First-principles data

Bi2O2(SO4) (Pnma) | r2SCAN+rVV10 | volume 12.8 Å³/atom